Calculated properties

optPBE-vdW run on CNTi2W2 in I-4m2, (100) surface, 8.4 Å thick film finished: E_vac − EF = 4.15 eV